We ran LAK on BiZnSbO (P4/nmm) and found that its mean density of states in a window of roughly ±0.2 eV centred on E_F is 0.159 states/eV per atom.